{"formula": "ScTl3", "sg": "P63/mmc", "case": "no spin", "xc": "DFT (r2SCAN)", "ρ_calc [g/cm^3]": 10.83, "cohesive energy [eV atom⁻¹]": 2.63, "Fermi-level density of states [per eV per atom]": 0.61}
{"formula": "MnNiAc2O6", "sg": "R-3, rhombohedral", "xc": "hybrid DFT (HSE06)", "calculated VBM–CBM gap [eV]": 2.7}
{"formula": "OsSr2O6", "sg": "Cmcm, orthorhombic", "xc": "a learned potential, on a structure that the potential relaxed and DFT didn't", "volume after relaxation with a machine-learning interatomic potential instead of DFT [Å³/atom]": 12.52, "energy of formation ΔE_f from a machine-learned interatomic potential at the geometry optimized with that potential rather than DFT [eV atom⁻¹]": -2.018, "energy relative to competing phases from a machine-learning potential, on a geometry optimized with the potential but not with DFT [meV atom⁻¹]": 12}
{"formula": "manganese(III) orthophosphate", "sg": "C2/c, monoclinic", "xc": "DFT (r2SCAN)", "ρ_calc [g/cm^3]": 3.78, "E_compound − E_competing phases [meV atom⁻¹]": -46, "cohesive energy [eV atom⁻¹]": 5.29, "observed": "MnPO4 (purpurite, Pnma): density = 3.4 g/cm³"}
{"formula": "Fe(OH)2", "sg": "P-3m1", "xc": "DFT (PBE)", "magnetic moment [μB per atom]": 0.0}
{"formula": "Bi3CuO4Br2", "sg": "Amm2", "xc": "r2SCANh", "magnetic moment [μB per atom]": 0.0}
{"formula": "chromium oxide bromide", "sg": "Pmmn, orthorhombic", "xc": "DFT (r2SCAN)", "ρ_calc [g/cm^3]": 4.53, "E_compound − E_competing phases [meV atom⁻¹]": 56, "cohesive energy [eV atom⁻¹]": 4.33}
{"formula": "TcO(SO4)·H2O", "sg": "Cc", "xc": "DFT (r2SCAN)", "maximum on-site magnetic moment [Bohr magnetons]": 1.29, "magnetization [T]": 0.00, "E(lowest non-FM order) − E(FM) [meV per magnetic atom]": -251}
{"formula": "Na2Pd(SeO4)2", "sg": "P-1", "xc": "DFT (r2SCAN)", "calculated E_g (direct) [eV]": 2.10}
{"formula": "LiRbSiF6", "sg": "F-43m, cubic", "xc": "hybrid DFT (HSE06)", "calculated VBM–CBM gap [eV]": 10.0}
{"formula": "LuBaNaCl6", "sg": "R3, rhombohedral", "xc": "DFT (PBE)", "ρ_calc [g/cm^3]": 3.04, "E_compound − E_competing phases [meV atom⁻¹]": 27, "cohesive energy [eV atom⁻¹]": 4.02}
{"formula": "chromium monogermanide", "sg": "Amm2, orthorhombic", "xc": "DFT (r2SCAN)", "calculated VBM–CBM gap [eV]": 0.0}